Task: estimate the r2SCAN meta-GGA result for ZnMgTe₂ (P4̄m2, #115).
Answer: atomic volume 31.1 Å3/atom

Q: What does r2SCAN, with independent particles give for Ga₃Pt₈La₃ (C2/m, #12)?
A: The thin-film extinction coefficient (k) at λ = 193 nm is 1.82, the real part of the film's complex refractive index at 193 nm is 1.56 and the absorber thickness for OD = 3 at λ = 193 nm is 60 nm.

Task: estimate the r2SCAN meta-GGA result for Ti₂Sr₂As₂OF₂(105) surface (I4/mmm, #139) (remark: may be polar).
Answer: γ_surf 1.09 J/m^2

Task: estimate the Boltzmann equation in the hybrid HSE06 result for CdV₂O₁₀P₂ (Fdd2, #43) (remark: without scattering by spins).
Answer: highest-to-lowest directional ratio of lattice thermal conductivity κ_l at room temperature obtained by solving the BTE with HSE06 1.24, LTC in the most thermally resistive direction at room temperature from the phonon Boltzmann equation at the HSE06 level 1.24 W/m·K, average lattice thermal conductivity at room temperature from the Boltzmann transport equation (HSE06) 1.37 W/m·K and directionally averaged HSE06 κ_L at room temperature with 50 nm grains 1.3 W/m·K

Q: What does r2SCAN+rVV10 give for La3SnSi (Cmmm)?
A: The atomic volume is 30.8 Å3/atom.

Q: What does r2SCANh give for GaCdSbS (Pca2₁, #29)?
A: The electronic contribution to the dielectric constant is 8.39, the frequency of the lowest Γ-point optical mode is 45 cm-1 and the top of the phonon spectrum at Γ with the LO–TO correction applied is 327 cm-1.

Task: estimate the r2SCANh result for Zn₂SrO₃ (Pmn2₁, #31).
Answer: calculated bandgap 2.95 eV

Q: What does Meep, on r2SCAN give for CuNdSb₂ (P4/nmm, #129)?
A: The polarization extinction ratio (PER) of the wire grid at 365 nm is 33.4 dB and the 365 nm transmittance as a wire-grid polarizer is 66 %.